Computed values

According to B3LYP-D4/C-PCM, the aqueous reaction between H3PO4 and Ge(OH)3-F that breaks the Ge–F bond (3 additional explicit water molecules, 1 M etchant, associative mechanism) (remark: this method missed its lab check) has an increase in Gibbs energy at 25 °C across the pair of points setting the barrier in ωB97M-V of 35.1 kJ mol⁻¹.
According to B3LYP-D4/C-PCM, the aqueous cleavage of the Hf-N bond of Hf(OH)3-NH2 (a cluster model of the oxidised surface of a nitride of Hf) by water (3 further explicit waters, in pure water, hydrolysis) (remark: this method missed its lab check; the metal has fewer neighbors than in many solids, so may react far more easily than its film; the metal may hold too few waters; ωB97M-V's barriers on metals are below measured ones) has an increase in Gibbs energy at 25 °C across the pair of points setting the barrier in ωB97M-V of 60.0 kJ mol⁻¹.
At the B3LYP-D4/C-PCM level, aqueous Ge-Si oxidation by CH3CO3H (SiGe cluster model: Ge(GeH3)(SiH3)(OH)-SiH3) (stepwise oxidative pathway, 1 M etchant, 3 added explicit waters) (remark: this method missed its lab check; the vibrations don't confirm a saddle; ωB97M-V's barriers for Ge and SiGe are far above those from measured etch rates) shows an increase in Gibbs energy at 25 °C across the pair of points setting the barrier in ωB97M-V of 65.1 kJ mol⁻¹.
At the B3LYP-D4/C-PCM level, the breaking of the Al-N bond in a cluster model of AlN, AlCl2(H2O)-NHAl(OH)2(H2O), by HF with H3O⁺ participation in the aqueous phase (3 additional explicit water molecules, 1 M preassociated etchant, incoming ligand binds to the metal first) (remark: this method missed its lab check; the metal has fewer neighbors than in many solids, so may react far more easily than its film; the metal may hold too few waters; ωB97M-V's barriers on metals are below measured ones; forms with a further bridge, which can be much lower, were left out) shows an increase in Gibbs energy at 25 °C across the pair of points setting the barrier in ωB97M-V of 42.8 kJ mol⁻¹.
At the B3LYP-D4/C-PCM level, the aqueous cleavage of the Sc-N bond of ScF2(H2O)-NHSc(OH)2(H2O) (a cluster model of ScN) by acid hydrolysis with H3O⁺ (3 further explicit waters, etchant at 1 mol/L, hydrolysis) (remark: this method missed its lab check; the metal has fewer neighbors than in many solids, so may react far more easily than its film; the metal may hold too few waters; ωB97M-V's barriers on metals are below measured ones; forms with a further bridge, which can be much lower, were left out) shows an increase in Gibbs energy at 25 °C across the pair of points setting the barrier in ωB97M-V of 56.1 kJ mol⁻¹.
At the B3LYP-D4/C-PCM level, the aqueous-phase hydrolysis of the Al-N linkage by H3O⁺ in the AlCl2(H2O)-NHAl(OH)2(H2O) cluster representing AlN (3 additional explicit water molecules, 1 M etchant, hydrolysis) (remark: this method missed its lab check; the metal has fewer neighbors than in many solids, so may react far more easily than its film; the metal may hold too few waters; ωB97M-V's barriers on metals are below measured ones; forms with a further bridge, which can be much lower, were left out) shows an increase in Gibbs energy at 25 °C across the pair of points setting the barrier in ωB97M-V of 60.9 kJ mol⁻¹.
At the B3LYP-D4/C-PCM level, the aqueous oxidation of the Si-Si bond of Si(OH)3-SiH2CH3 (a cluster model of carbon-doped silicon) by H2O2 (stepwise oxidative pathway, 1 M etchant, 3 added explicit waters) (remark: this method missed its lab check) shows an increase in Gibbs energy at 25 °C across the pair of points setting the barrier in ωB97M-V of 92.4 kJ mol⁻¹.
At the B3LYP-D4/C-PCM level, the aqueous cleavage of the Ge-Ge bond of Ge(OH)-Ge at a corner of a ten-atom germanium cage capped with H, as on a (111) face (a cluster model of germanium), by OH⁻ (3 more waters included explicitly, 1 mol dm⁻³ etchant, proceeds directly with no adduct) (remark: this method missed its lab check; ωB97M-V's barriers for Ge and SiGe are far above those from measured etch rates) shows an increase in Gibbs energy at 25 °C across the pair of points setting the barrier in ωB97M-V of 98.5 kJ mol⁻¹.
At the B3LYP-D4/C-PCM level, Si-O bond breaking by aqueous F⁻/NH4⁺ etchant in the Si(CH3)2(OH)-OSi(OH)3 cluster model of low-k carbon-doped oxide (extra explicit H2O: 3, etchant: 1 mol/L, preassociated, mechanism: associative) (remark: this method missed its lab check) shows an increase in Gibbs energy at 25 °C across the pair of points setting the barrier in ωB97M-V of 66.5 kJ mol⁻¹.
At the B3LYP-D4/C-PCM level, the reaction of HBr with AlCl2(H2O)–NH2 (model compound for AlN) that cleaves the Al–N linkage in aqueous solution (3 additional explicit water molecules, 1 M preassociated etchant, incoming ligand binds to the metal first) (remark: this method missed its lab check; the metal has fewer neighbors than in many solids, so may react far more easily than its film; the metal may hold too few waters; ωB97M-V's barriers on metals are below measured ones) shows an increase in Gibbs energy at 25 °C across the pair of points setting the barrier in ωB97M-V of 91.1 kJ mol⁻¹.
At the B3LYP-D4/C-PCM level, Ge–Si oxidation by H2O2(aq) in SiGe modeled as the GeH2(SiH3)-SiH3 cluster (stepwise oxidative pathway, 1 M etchant, 6 added explicit waters) (remark: this method missed its lab check; a lower path may exist; ωB97M-V's barriers for Ge and SiGe are far above those from measured etch rates) shows an increase in Gibbs energy at 25 °C across the pair of points setting the barrier in ωB97M-V of 131.1 kJ mol⁻¹.
At the B3LYP-D4/C-PCM level, the aqueous cleavage of the W-O bond of WO2(OH)-OWO2OH (a cluster model of WO3) by OH⁻ (6 further explicit waters, etchant at 1 mol/L, hydrolysis) (remark: this method missed its lab check; the metal has fewer neighbors than in many solids, so may react far more easily than its film; the metal may hold too few waters; ωB97M-V's barriers on metals are below measured ones; forms with a further bridge, which can be much lower, were left out) shows an increase in Gibbs energy at 25 °C across the pair of points setting the barrier in ωB97M-V of 49.0 kJ mol⁻¹.